We ran MS-B86bl on Cs₂RbCrF₆ in Fm-3m, #225 and found that its magnetic moment is 0.3 μB per atom.

We ran r2SCAN on K₂ZrTiO₆ in Cm, #8 (+1.6% uniaxial strain along [100], other dimensions held) and found that its calculated bandgap energy is 2.6 eV.

We ran HSE06 on MnFeNi₄Ga₂ in P4/mmm, #123 (+3% uniaxial strain along [001]) (remark: doubtful: it relaxed to a cell whose proportions differ from the given one's by over 8%) and found that its density of states N(E) averaged over approximately EF ± 0.2 eV is 0.217 states/eV per atom, its near-EF spin polarization is 7.24 %, its largest on-site spin moment is 4.101 μB, its E_strained − E_unstrained is 3.367 meV atom⁻¹ and its uniaxial normal stress (compression negative) is 2.414 GPa.

When Mg₂Pd₂TeSeO₁₂ in C2, #5 is calculated with MACE-MPA-0 (machine-learned potential), the mean atomic volume is 11 Å^3/atom.

We ran r2SCAN on Ti₂PtNiSi₂ in R3m, #160 (+1.2% uniaxial strain along [11-20]) and found that its mean lateral strain ε_lat is -0.325 %.

When gamma TiAl (-0.5% uniaxial strain along [001]) is calculated with LDA (VWN), the density of states N(E) averaged over approximately EF ± 0.2 eV is 0.935 states/eV per atom and the ⟨vF⟩ is 3.588 10⁵ m/s.

We ran LDA+SOC on Ti2CoAl5 in P4/mmm (at 3 GPa) and found that its calculated bandgap energy is 0.0 eV.

We ran vdW-DF2 on Sc₅CoGa₄ in P4/mmm, #123 (-3% biaxial strain in the (001) plane) and found that its magnetic moment is 0.1 μB per atom.

When ZrNbW in Imma, #74 is calculated with r2SCAN, the mean atomic volume is 19 Å^3/atom.

We ran r2SCAN on MgRh₆Pt in C2/m, #12 (at 2.5 GPa) and found that its distance from rhodium to the furthest atom in its first coordination sphere is 2.745 Å and its volumetric strain is -1.028 %.

When RuCrIr₆ in P4/mmm, #123 is calculated with PET-OMat-S (machine-learned potential) (remark: not the ground state), the Debye temperature from elastic wave velocities is 444.6 K.

We ran PBEsol+DMFT on AgPdSn in F-43m, #216 and found that its largest persistent d-electron local moment in the paramagnet is 0.002 μB, its highest instantaneous on-site magnetic moment of the d electrons is 0.668 μB and its m*/m_band is 1.008.

When Re₄S₂Se₅Te in P3m1, #156 is calculated with LDA, the density of states N(E) averaged over approximately EF ± 0.4 eV is 0.883 states/eV per atom and the largest on-site spin moment is 0.000 μB.

We ran r2SCAN on Ti₂NbHfSi₄ in Pmmm, #47 and found that its theoretical density is 6.402 g/cm3, its average nearest-neighbour interatomic distance is 2.618 Å, its a is 3.647 Å, its lattice constant b is 4.495 Å, its c lattice constant is 7.588 Å and its average distance from the Hf site to its 12 nearest neighbors is 2.838 Å.

We ran PBEsol on In₂Al₃As₄Sb in I-4m2, #119 and found that its calculated bandgap energy is 0.6 eV.

We ran PBEsol on MnFe3PtPd in Pmm2 (remark: doubtful) and found that its lowest q = 0 optical phonon frequency ν_opt (minus sign if imaginary) is 78.42 cm^-1.